DFT results

An H atom (neighbours In at 1.86 Å (which has 4 O), In at 2.02 Å (5 O); nearest O at 2.77 and 2.82 Å) at an O vacancy holding one H (charge 0; as H on metal; the missing O was bonded to 2 In and 1 Ga; nearest metals Ga at 1.8 Å, In at 2.2 Å, In at 2.4 Å, Ga at 3.3 Å and Zn at 3.3 Å) in InGaZnO4 (amorphous, low density, 4.75 g/cm³) was studied in HSE06 on r2SCAN geometries (remark: a learned potential made the glass; it may ionize in a larger cell; this form is never the stable one in HSE06), where its s contribution to the local spin moment in the PAW sphere equals 0.012 electrons.